Simulation summary

* surface reaction Al(CH3CH(CH2)CH3)3(ads) + TiCl4(ads) → Al(CH3CH(CH2)CH3)3Cl(ads) + TiCl3(ads) on Al-terminated Al3Ti(110): rev-vdW-DF2 (remark: the saddle is only one stage's, and another may be higher; DFT didn't follow the whole path) r(Ti···Cl) of the scissile bond in the transition structure 4.56 Å, Al–Cl distance in the transition state, forming bond 2.41 Å, ν‡ (magnitude of the imaginary frequency, fixed slab) 37 cm-1, net Bader charge of the adsorbate at the transition state -1.81 e, ZPE correction to the forward barrier -0.07 eV
* reaction TiCpNCl* → TiCpN* + Cl* on N/Ti-terminated TiN(100): rev-vdW-DF2 r(Ti···Cl) of the scissile bond in the transition structure 3.58 Å, ν‡ (magnitude of the imaginary frequency, fixed slab) 73 cm-1, net Bader charge of the adsorbate at the transition state -0.82 e, ZPE correction to the forward barrier -0.03 eV
* TiCl4* → TiCl3* + Cl* on the Si-terminated C54-TiSi2(111) surface: rev-vdW-DF2 r(Ti···Cl) of the scissile bond in the transition structure 3.05 Å, ν‡ (magnitude of the imaginary frequency, fixed slab) 38 cm-1, net Bader charge of the adsorbate at the transition state -0.74 e, ZPE correction to the forward barrier -0.01 eV